Calculated properties

compound; symmetry; system; method; cell volume per atom [Å³/atom]
YSc₃AlN₅; R3m; -; GGA-PBE; 11.5
In₂Al₂N₃Sb; P3m1; pressure: 2 GPa; LDA; 15.6